Calculated properties

| Crystal | Symmetry | Functional | Remark | Result | observed |
|---|---|---|---|---|---|
| orthorhombic GeS | Pnma | r2SCAN+rVV10 | - | B0 31 GPa | bulk modulus = 40.7 GPa (alpha-SnS type) |
| Ba5Bi3 | P6_3/mcm | r2SCAN+rVV10 | the magnetic order is undecided | largest local moment 0.06 μB; net magnetization 0.03 T | - |